Computed values

Fm-3m ZrO2(111) on a P-3m1 MgI2(0001) substrate
functional: r²SCAN+rVV10 with HSE06 band edges
valence-band edge of ZrO2 above that of MgI2: -1.16 eV
conduction-band edge of ZrO2 above that of MgI2: -0.300 eV